LAK on r2SCAN geometries run on a-InGaZnO4 obtained at a quenching rate of 3 K ps⁻¹, In atom (neighbours O at 2.09, 2.12, 2.15, 2.17 and 2.21 Å; nearest metal Ga at 3.00 Å; 2.11 Å from the defect) at an O vacancy (charge +1; the missing O was bonded to 1 In, 1 Ga and 2 Zn; nearest metals Ga at 1.6 Å, In at 2.1 Å, Zn at 2.5 Å, Zn at 2.5 Å and Zn at 3.7 Å) (remark: not checked against measurements; a learned potential made the glass; the isotropic part lacks core polarization; this form is never the stable one in HSE06) finished: Fermi contact term for ¹¹⁵In = 227 MHz, A_min(¹¹⁵In) (hyperfine principal value of smallest magnitude) = 207 MHz, principal value of A(¹¹⁵In) with the second-largest magnitude = 208 MHz, principal ¹¹⁵In hyperfine coupling constant of greatest magnitude = 267 MHz
HSE06-D3(BJ)//r2SCAN+rVV10 run on amorphous SiO2 with 4.1 OH per nm², reaction O-H* + O-SiMe2(NMe2)* → (O)2SiMe2* + HNMe2 (later ligand exchange; following O-H* + SiMe2(NMe2)2 → O-SiMe2(NMe2)* + HNMe2; the grafted Si is bonded to one O of the surface), 1.45 nm² cell (remark: not checked against measurements; one patch of a glass that a learned potential made) finished: reaction energy ΔEr to the isolated products = 0.27 eV, surface reaction energy excluding product desorption = -0.09 eV, desorption energy of the gaseous product = 0.36 eV
optB88-vdW//rev-vdW-DF2 run on surface reaction CHCHCHCCH_ads → CHCCHCHC_ads + H_ads on single-crystal Ru(10-11) (remark: not checked against measurements) finished: reaction energy relative to isolated adsorbed species, without coadsorbate interactions = -0.36 eV
r2SCAN+rVV10 run on aminated monoclinic HfO2(001) with bridging NH2 and OH densities of 3.8 and 3.8 nm⁻², etch step *Hf + *OH + HCl(g) → *Hf-Cl + H2O(g) (HCl turning OH into H2O), 1.06 nm² cell (remark: not checked against measurements; the surface is metastable, as it has a lower form) finished: pre-reaction adsorption energy, negative for a bound state = -0.31 eV, most favorable ΔEr among the sites examined, with reactants and products both at infinite separation = 0.69 eV